According to DFT-r2SCAN, a (110) slab of V3O (P42/mnm) has a surface energy of 2.17 J/m².
At the r2SCAN+rVV10 level, a (110) slab of CsCdAlTe3 (C2221) shows a surface energy of 0.16 J/m².
At the r2SCAN+rVV10 level, a (10-3) slab of Tl2Cd7Te10 (C2) shows a surface energy of 0.37 J/m².
According to r2SCAN+rVV10, the (103) surface of CuAl3PN5 (P-421m) has a surface energy of 2.62 J/m².
At the r2SCAN+rVV10 level, a (10-14) slab of Dy2Mg2NiCuBi4 (R3m) (spin-unpolarized) shows a surface energy of 1.02 J/m².
According to DFT-r2SCAN, a (001) slab of Co5AlTe2 (I4/mmm) has a surface energy of 0.07 J/m².
At the r2SCAN+rVV10 level, the (001) surface of (CO2)(TeF6)2 (C2/m) shows a surface energy of 0.11 J/m².
At the DFT-r2SCAN level, a (110) slab of PaTa (P4/nmm) shows a surface energy of 1.88 J/m².
According to DFT-r2SCAN, a (110) slab of LuCuThS4 (P4122) (alternate slab termination) has a surface energy of 0.56 J/m².
At the DFT-r2SCAN level, a (201) slab of V2CuGa4 (P4/mbm) shows a surface energy of 1.59 J/m².
According to r2SCAN+rVV10, a (11-22) slab of BaHgO2 (P63/mcm) has a surface energy of 0.57 J/m².
At the r2SCAN+rVV10 level, a (110) slab of HgBe3Te4 (I-42m) shows a surface energy of 0.46 J/m².
According to DFT-r2SCAN, a (001) slab of Cs2NaYBr6 (P21/c) has a surface energy of 0.19 J/m².
At the r2SCAN+rVV10 level, a (110) slab of Sn2Nb2O7 (C2/c) shows a surface energy of 0.83 J/m².
At the r2SCAN+rVV10 level, a (01-13) slab of AlSiAs4Te3 (P-3) shows a surface energy of 0.39 J/m².
According to DFT-r2SCAN, a (0001) slab of V3AuC2 (R-3m) has a surface energy of 0.77 J/m².